HSEsol+SOC predicts that the (100) surface of LaCoBN [P4/nmm] (9.2 Å film) has a density of electronic states g(E) within roughly 0.2 eV on either side of the Fermi level of 0.212 states/eV per atom.
r²SCAN predicts that a (11-20)-oriented PtCu3 surface [No. 166] (film thickness 4.0 Å) has a density of electronic states g(E) within roughly 0.2 eV on either side of the Fermi level of 0.697 states/eV per atom.
rev-vdW-DF2 predicts that a (1 1 0)-oriented HfCu4Zn4 surface [No. 139] (film thickness 11.9 Å) has a density of electronic states g(E) within roughly 0.2 eV on either side of the Fermi level of 0.439 states/eV per atom.
HISS predicts that a (0 1 0)-oriented ZrAgAl surface [No. 63] (film thickness 8.0 Å) has a density of electronic states g(E) within roughly 0.2 eV on either side of the Fermi level of 0.368 states/eV per atom.